Calculated properties

* GaAs, O_As center, charge 0, spin 1/2, about C3v symmetry, nucleus: As with 4 Ga at 2.45 to 2.46 Å, 10.08 Å from the atom with the most spin, mean of 3 alike: HSE06 (remark: this charge is never the stable one; the sign means little, as η is near 1) quadrupole coupling eQVzz/h of ⁷⁵As -2.12 MHz, field-gradient asymmetry η 0.93